Computed values

Compound; Space group; Theory; Result
orthorhombic CaIrAl; Pnma, orthorhombic; r2SCAN; bulk modulus B0 99 GPa
tetragonal ordered Ag3Ta0.5Nb0.5S4; P-4m2, tetragonal; r2SCAN+rVV10; "electron density-of-states effective mass 1.8 mₑ; effective density of states in the conduction band at 300 K 5.9e+19 cm⁻³; CB1–CB2 separation 0.08 eV; effective hole mass 0.84 mₑ; hole DOS effective mass 2.1 mₑ; valence-band effective DOS at 300 K 7.9e+19 cm⁻³"
Ca6Cu2Si7; C2/m; r2SCAN; "CIELAB lightness L* 72; a* (CIELAB colour) -1; b* value -4; chroma (C*ab) 4"
monoclinic YGa2BO6; C2/c, monoclinic; r2SCAN; "hull distance 83 meV per atom; cohesive energy per atom 5.95 eV per atom; density 4.87 g/cm^3"